Computed values

Calculations on rhombohedral BaSc₆In₇Te₁₄ (R-3, no. 148) (compare: mixture) with PBEsol against the same mixture relaxed again yield a ΔE vs. competing-phase mixture (PBEsol) of 38 meV per atom.
Calculations on Cs4Li4CrMo3O16 (P-43m) with r²SCAN+rVV10 yield a volume per atom of 20.4 Å3/atom.
With r2SCAN meta-GGA, we obtain for orthorhombic K₂LaSb₃O₁₀ (Pnn2, no. 34) a crystallographic density Dx of 5.50 g/cc, an energy relative to competing phases of 67 meV per atom and an atomisation energy per atom of 4.62 eV/atom.
With the study of doping limits (r²SCAN+rVV10, against HSE06's band edges), we obtain for Tl3BeCl5 (I4/mcm) an n-type pinning energy below the CBM of 1.26 eV and a VBM-referenced Fermi energy at the hole-doping limit of 0.62 eV.
When SnTe (Fm-3m) is measured, the formation enthalpy is -60.7 kJ/mol (298 K). With r²SCAN+rVV10, we obtain for α-stannous telluride an E_form of -0.28 eV/atom.
Calculations on monoclinic CeTh₃O₈ (C2/m, no. 12) with r2SCAN meta-GGA yield a compression modulus of 197 GPa.
With r2SCAN meta-GGA, we obtain for the (010) surface of KBa15Sr7GdAs16 (P1) a surface energy per unit area of 0.41 J m-2.
With revTPSS, we obtain for Y3PdCu (R3) an E_form of -0.39 eV/atom.
With DD-r²SCANH, we obtain for alpha-pentalithium aluminate a calculated Eg of 8.86 eV.
With r2SCAN meta-GGA, we obtain for tetragonal BaSrCaH₄Cl₂ (P4/nmm, no. 129) an E_form of -1.41 eV/atom.
Calculations on cubic Li₃NbS₄ (I-43m, no. 217) with derived from HSE06, and from the study of doping limits (r²SCAN+rVV10, against HSE06's band edges) yield a separation of the n-type and p-type Fermi-level pinning energies of 1.33 eV.
In experiments on ZnSiAs2 (I-42d), the formation enthalpy is -92.9 kJ/mol, or -0.241 eV/atom. With r2SCAN meta-GGA, we obtain for chalcopyrite zinc silicon diarsenide an E_form of -0.28 eV/atom.
Calculations on interstitial H in HgBeTe2 (P42/m) with r²SCAN+rVV10, against HSE06's band edges yield an energy separation between the deepest defect level and the nearest band edge of 0.72 eV, a donor level below the CBM of 1.36 eV and an EA − EV of 0.72 eV.
Calculations on the (110) face of orthorhombic NiGeAs (Pmn2₁, no. 31) (no spin) with r2SCAN meta-GGA yield a surface energy per unit area of 0.89 J m-2.
Calculations on the (211) surface of SrGa2S4 (Fddd) with r2SCAN meta-GGA yield a surface energy per unit area of 0.49 J m-2.
Calculations on orthorhombic Ta₇B₂C₆ (Immm, no. 71) with r2SCAN meta-GGA yield a volume per atom of 10.6 Å3/atom.